{"formula": "W (tungsten)", "sg": "Im3̄m", "case": "antimony impurity atoms dissolved", "xc": "PBEsol on r2SCAN geometries", "remark": "the same calculation in r2SCAN missed its lab check on differences between solutes", "equilibrium vacancy-mechanism diffusion activation energy Q, measured from its lowest-energy site [eV]": 4.84}